Ga2GeSe (I-42d) / HSE06 / least vertical distance from the electrons' band to the next, near its edge, in HSE06, up to 5 eV: 0.72 eV
film of Ta4AlC3(0001) on Ca2Ga2O5(110) / r2SCAN+rVV10 (remark: this method failed a lab check: work of separation) / work of separation: 1.80 J/m²
film of Pt(100) on CrN(100) / r2SCAN+rVV10 (remark: this method failed a lab check: work of separation) / work of separation: 2.66 J/m²
film of Sr4P2O(101) on rhombohedral Al2O3(0001) / r2SCAN+rVV10 / work of separation: 2.24 J/m² / shortest distance across: 1.76 Å / interface dipole: -2.37 eV
single-layer ZrS3 contacted by CoSi2(111) / r2SCAN+rVV10 / unrelaxed work of separation: 0.331 J/m² / spacing: 3.23 Å / work function of the contact: 5.26 eV / change of vacuum level on adding the sheet: -0.274 eV
2D heterostructure PbO/BiOBr / r2SCAN+rVV10 / binding energy: 9.95 meV/Å² / spacing: 3.69 Å / interface dipole: -0.0782 eV
film of PrCd(110) on Mg2Ge(110) / r2SCAN+rVV10 / shortest distance across: 2.79 Å / interface dipole: -0.326 eV
P-3m1 La2O3(0001) on C2/m HgCdO2(11-1) / r2SCAN+rVV10 / work of separation: 0.937 J/m² / shortest distance across: 2.27 Å / interface dipole: 0.0688 eV
film of ZrSi2(010) on BaSrTi2O6(110) [perovskite (100)] / r2SCAN+rVV10 (remark: this method failed a lab check: work of separation) / work of separation: 2.51 J/m²
film of ZrTe5(010) on Cu(100) / r2SCAN+rVV10 / work of separation: 0.996 J/m² / shortest distance across: 2.43 Å / contact potential: -0.117 eV
orthorhombic CaTiO3 (Pnma) / HSE06 / computed least direct gap: 3.92 eV [measured: smallest direct gap = 3.5 eV (orthorhombic perovskite, Gamma-Gamma, approximate)]
film of ScN(100) on tetragonal GeO2(100), fit 2 / r2SCAN+rVV10 / work of separation: 0.555 J/m² / shortest distance across: 2.46 Å / interface dipole: -1.37 eV
film of YB6(110) on InGaAs2(112) [zincblende (110)] / r2SCAN+rVV10 (remark: this method failed a lab check: work of separation) / work of separation: 1.35 J/m²
film of YCu5(10-10) on hexagonal CdS(10-10) / r2SCAN+rVV10 / shortest distance across: 2.24 Å / interface dipole: -0.901 eV
Pca21 PtGeSe(010) on Fd-3m Si(100) / r2SCAN+rVV10 / shortest distance across: 2.32 Å / interface dipole: 0.322 eV
single-layer GeSe contacted by Cu(111) / r2SCAN+rVV10 with HSE06 band edges (remark: this method failed a lab check: a barrier's change between two contacts, against spectra) / electron barrier: 0.920 eV / hole barrier: 0.950 eV
Ga2AsP(001) covered by ScAs / r²SCAN / interface energy: 0.913 J/m²
Au(110) contact on Rh2O3(001) / r2SCAN+rVV10 with HSE06 band edges (remark: this method failed a lab check: a barrier's change between two metals on one substrate) / electron barrier: 0.993 eV / hole barrier: 1.57 eV
cubic GeTe(111)/Li3P(0001) / r2SCAN+rVV10 with HSE06 band edges / valence offset (film less substrate): 0.763 eV / conduction offset (film less substrate): -0.240 eV
2D heterostructure HfS3/In2Se3-oct / r2SCAN+rVV10 / binding energy: 14.4 meV/Å² / spacing: 3.43 Å / interface dipole: -0.0917 eV
Y5Si3 on Si(111) / r²SCAN / interface energy: 0.470 J/m²
film of PrHg(100) on cubic CsPbBr3(100) / r2SCAN+rVV10 / shortest distance across: 3.01 Å / interface dipole: -0.718 eV
film of AgInS2(101) on PbF4(001) / r2SCAN+rVV10 / work of separation: 1.38 J/m² / shortest distance across: 2.01 Å / interface dipole: -2.60 eV
R-3m RbNdO2(10-14) on Fd-3m Ge(111) / r2SCAN+rVV10 / work of separation: 0.960 J/m² / shortest distance across: 1.83 Å / interface dipole: -2.67 eV
Ia-3 Sc2O3(100) on R-3c Al2O3(01-12) / r2SCAN+rVV10 / work of separation: 1.64 J/m² / shortest distance across: 1.72 Å / interface dipole: -1.18 eV
Ir(001)/HfO2(100) (polar orthorhombic hafnia structure) / r2SCAN+rVV10 / spacing: 1.53 Å
film of Pd(111) on Cr2O3(0001) / r2SCAN+rVV10 / shortest distance across: 2.43 Å / interface dipole: 1.21 eV
Cd2AsBr (I-42d) / HSE06 / computed band gap: 1.38 eV
film of Pd(100) on La2O2Te(101) / r2SCAN+rVV10 / shortest distance across: 2.36 Å / interface dipole: 3.40 eV
Ta4GaC3 (P63/mmc) / r²SCAN / bulk modulus: 254 GPa
Im-3m Fe(100) on Fm-3m VN(100) / r2SCAN+rVV10 / shortest distance across: 1.90 Å
film of Rh(110) on InS(010), fit 4 / r2SCAN+rVV10 / shortest distance across: 2.17 Å / interface dipole: -1.20 eV